Simulation summary

crystal & symmetry & method & remark & m_e* [m₀] \\
\hline
C4H3RuO4P & Cc & DFT-PBEsol & doubtful & 4.95 \\
CaSi4O4 & I4_1/amd & DFT-r2SCAN & - & 1.07 \\